Calculated properties

InAl3PSb3 (space group R3m) by r²SCAN -> cell volume per atom 28 Å^3/atom
Au2ZnCaBa (space group I-4m2, #119) by GGA-PBEsol -> resistivity–mean free path product in the basal plane 18.47 10⁻¹⁶ Ω m², ρλ along the c-axis 14.09 10⁻¹⁶ Ω m², Voigt-Reuss-Hill Poisson ratio ν_VRH 0.386, longitudinal wave speed cL in a polycrystal 2.810 km s⁻¹, polycrystalline transverse sound velocity 1.211 km s⁻¹, Debye temperature derived from elastic moduli 138.6 K
W5Ta (space group Cmmm, #65) by HSE (remark: doubtful: it includes the strain energy of another functional's geometry) -> ΔEf -0.1 eV per atom
SnGe5Se5Te (space group P3m1), at 1 GPa by PET-OMAD-S (machine-learned potential) -> frequency of the lowest Γ-point optical mode (negative values denote imaginary frequencies) 33.84 1/cm
HgLiSeI (space group R3m, #160) by GGA-PBEsol -> Voigt–Reuss–Hill shear modulus 9.02 GPa, E_Hill 24.56 GPa, elastic constant C11 54.52 GPa, elastic constant C12 29.83 GPa, elastic constant C13 17.74 GPa
Sn2InNi3 (space group R32, #155) by BEEF-vdW -> ΔEf -0.2 eV per atom
VZr2C2N (space group P-3m1, #164) by GGA-PBEsol -> B0 268 GPa
Na4Au2PAs (space group Amm2) by HSE -> frequency of the lowest Γ-point optical mode (negative values denote imaginary frequencies) 48.14 1/cm
LuRu3B2 (space group P6/mmm) by GAM -> density of states N(E) averaged over approximately EF ± 0.2 eV 0.651 states/eV per atom
FeEu2H6 (space group Fm-3m, #225), -1% equibiaxial strain in (001) by r²SCAN (remark: doubtful: so small a gap may close between the k-points) -> computed band gap 0.1 eV
nickel orthogermanate (space group Fd-3m, #227), under 4 GPa by GGA-PBEsol -> net magnetic moment μ 0.6 Bohr magnetons per atom
Ti2Pt3Ga (space group P4/mmm) by DFT-LDA (remark: doubtful) -> density of states N(E) averaged over approximately EF ± 0.2 eV 0.999 states/eV per atom